Task: estimate the HSE result for an O-for-As substitution (O_As) in chalcopyrite BeGeAs2.
Answer: acceptor level (1-/0) above Ev 0.60 eV, acceptor level (1-/0) below Ec 0.69 eV, double acceptor level (2-/1-) above Ev 1.04 eV and double acceptor level (2-/1-) below Ec 0.25 eV

Task: estimate the HSE result for a Br-for-Se substitution (Br_Se) in AgCu2PSe4 (I-42m) (remark: further charges may be stable).
Answer: acceptor level (1-/0) above Ev 0.58 eV and acceptor level (1-/0) below Ec 0.68 eV

Q: What does DD-RSH-CAM give for the Zn vacancy (V_Zn) in ZnGaAlO4 (Imma)?
A: The double donor level (1+/2+) above Ev is 2.21 eV.

Q: What does HSE give for a Ni-for-Sn substitution (Ni_Sn) in Ag2CdSnSeS3 (Cm)?
A: The acceptor level (1-/0) above Ev is 0.16 eV, the acceptor level (1-/0) below Ec is 0.96 eV, the double acceptor level (2-/1-) above Ev is 0.91 eV and the double acceptor level (2-/1-) below Ec is 0.22 eV.

Task: estimate the HSE result for In on Si's site in SiB3 (Imma) (site 8h at 0 0.15 0.0).
Answer: donor level (0/1+) above Ev 0.58 eV, donor level (0/1+) below Ec 1.60 eV, acceptor level (1-/0) above Ev 1.31 eV and acceptor level (1-/0) below Ec 0.87 eV

Task: estimate the HSE result for a Zr-for-Sc substitution (Zr_Sc) in BaCuScTe2Se (Cmcm) (remark: further charges may be stable).
Answer: donor level (0/1+) above Ev 0.75 eV and donor level (0/1+) below Ec 0.27 eV

Q: What does HSE give for antisite Te on the Ge sublattice (Te_Ge) in GeSb2Te4 (R3m) (remark: further charges may be stable)?
A: The transition level (0/2+) above Ev is 0.07 eV and the transition level (0/2+) below Ec is 0.33 eV.

Task: estimate the r2SCAN with HSE06 band edges result for a Ce-for-Na substitution (Ce_Na) in Na3SbO3 (I-43m).
Answer: triple donor level (2+/3+) above Ev 0.21 eV